Simulation summary

[HSE06] monoclinic HfO₂ [P2₁/c], Si-Zr pair (SiHf–ZrHf), charge -1, spin 1/2, about C1 symmetry, nucleus: Zr with 7 O at 2.09 to 2.22 Å, part of the defect, 3.33 Å from the atom with the most spin (remark: the isotropic part is numerically unsure by about 3 MHz; the isotropic part lacks core polarization): zirconium-91 principal hyperfine coupling (smallest in magnitude) = 2.44 MHz, intermediate-magnitude principal value of the ⁹¹Zr hyperfine tensor = 2.55 MHz, largest-magnitude principal value of the ⁹¹Zr hyperfine tensor = 3.19 MHz
[HSE06] monoclinic ZrO2 [P21/c], Cl on O's site next to F on O's site, charge +1, spin 1/2, on the O site with 3 Zr at a mean 2.09 Å and the O site with 3 Zr at a mean 2.09 Å, about C1 symmetry, nucleus: Zr with 5 O at 2.11 to 2.21 Å, 1 F at 2.30 Å and 1 Cl at 2.45 Å, with the most spin (remark: hardly checked against measurements for such a metal; much of the isotropic part may be the PAW potential's error; the isotropic part is numerically unsure by about 3 MHz; the orbital term is left out, and may be large; the isotropic part lacks core polarization): zirconium-91 principal hyperfine coupling (smallest in magnitude) = 67.6 MHz, intermediate-magnitude principal value of the ⁹¹Zr hyperfine tensor = 86.6 MHz, largest-magnitude principal value of the ⁹¹Zr hyperfine tensor = 118 MHz
[HSE06] ordered Hf₀.₅Zr₀.₅O₂ [Pc], Cr-for-Hf substitution (CrHf), polar orthorhombic phase, Hf and Zr in alternate (001) planes, charge +1, spin 1/2, about C1 symmetry, nucleus: Zr with 7 O at 2.03 to 2.30 Å, 3.33 Å from the atom with the most spin (remark: hardly checked against measurements for such a metal; may be spin-contaminated; the isotropic part is numerically unsure by about 3 MHz; the isotropic part lacks core polarization): zirconium-91 principal hyperfine coupling (smallest in magnitude) = -11.2 MHz, intermediate-magnitude principal value of the ⁹¹Zr hyperfine tensor = -11.8 MHz, largest-magnitude principal value of the ⁹¹Zr hyperfine tensor = -15.5 MHz